First-principles data

Formula, Case, Functional, Remark, Result
dissociative electron attachment to gas-phase TaCl4(NH2) forming NH2⁻ and TaCl4, -, B2GP-PLYP-D3(BJ)//ωB97X-D3(BJ), not checked against measurements, reaction threshold energy from thermochemistry at 0 K 3.09 eV
"HCOOH adsorbed on bare Si(100), with buckled dimers (p(2×2))", "coverage 0.85 per nm², reacted: split into CHO2 (on Si) and H (on Si), 1 O-H bond opened", ωB97M-V//r2SCAN+rVV10, the same calculation in r2SCAN+rVV10 missed its lab check; other products may be lower, E_ads for reactive adsorption from the gas phase (negative if exothermic) -2.82 eV
"a-InGaZnO4 (low density, 4.75 g/cc)", "Zn atom (bonded to 4 O at 1.89 to 2.08 Å), sample 3, generated by quenching, no defect introduced", LAK on r2SCAN geometries, "such values missed their lab check; a learned potential made the glass; the sign means little, as η is near 1", ⁶⁷Zn NQCC (C_Q) -21.6 MHz
the reaction cyclo[C(CHC)CHCHCHCHCH]* + O* → cyclo[C(CHC)CHCCHCHCH]* + OH* on Ru(0001), -, optB88-vdW//rev-vdW-DF2, not checked against measurements, "energy change of the surface reaction, each species adsorbed on its own 1.08 eV"